- one Al atom on free-standing monolayer 1H-WS2 with O in place of one S of the upper face, where it lands from below: r2SCAN+rVV10 (remark: the spin state depends on the k-mesh) Hirshfeld moment of Al 0.00 μB, net spin moment 1 μB